Simulation summary

| Compound | Space group | Case | Theory | Remark | ¹⁷O principal hyperfine coupling constant (smallest in magnitude) [MHz] | Principal component of A(¹⁷O) with the second-largest magnitude [MHz] | Principal component of A(¹⁷O) with the largest absolute value [MHz] | Core-polarisation term of the isotropic ¹⁷O HFCC [MHz] |
|---|---|---|---|---|---|---|---|---|
| HfZrO4 | Pc, No. 7 | Au(Hf), polar orthorhombic phase, Hf and Zr in alternate (001) planes, charge 0, spin 1/2, about C1 symmetry, nucleus: O with 1 Au at 2.04 Å, 2 Zr at 2.20 to 2.31 Å and 1 Hf at 2.29 Å, 2.85 Å from the atom with the most spin | HSE06 | - | -2.75 | -2.91 | -17.0 | 3.58 |
| monoclinic HfO2 | P21/c, No. 14 | S(O)-La(Hf) associate, charge 0, spin 1/2, on the O site with 3 Hf at a mean 2.08 Å, about C1 symmetry, nucleus: O with 3 Hf at 2.10 to 2.15 Å, 2.55 Å from the atom with the most spin | HSE06 | this charge is never the stable one | -3.92 | -4.20 | -24.0 | 5.29 |
| α-Al2O3 | - | Pt(Al), charge +2, spin 1/2, about C1 symmetry, nucleus: O with 3 Al at 1.91 to 2.10 Å and 1 Pt at 1.96 Å, 1.96 Å from the atom with the most spin | HSE06 | - | 2.25 | 3.23 | -13.8 | 3.57 |
| β-Ga2O3 | C2/m | In on Ga's site next to Li on Ga's site, charge -1, spin 1/2, on the Ga site with 4 O at a mean 1.84 Å and the Ga site with 6 O at a mean 2.00 Å, about C1 symmetry, nucleus: O with 1 Ga at 1.98 Å, 1 Li at 2.00 Å and 1 In at 2.17 Å, with the most spin | HSE06 | - | 85.4 | 87.4 | -308 | 113 |